Computed values

[optB88-vdW] CaCoGe2Ni [I-4m2]: theoretical VBM–CBM gap = 0.00 eV
[r²SCAN] Y2IrRh3Ge4 [P-4m2], neutral Y vacancy, 30-atom cell, from the pure elements: formation energy E_f = 3.92 eV
[HSE12] (010) ordered Ge0.75Si0.25C surface [Cm], 9.8 Å thick: theoretical VBM–CBM gap = 0.00 eV
[HSE06] (010) Br5Ca4P surface [C2/m], 4.2 Å thick: mean nearest-neighbour distance = 2.794 Å, slab thickness between the outermost nuclei = 3.605 Å, shortest interatomic contact = 2.691 Å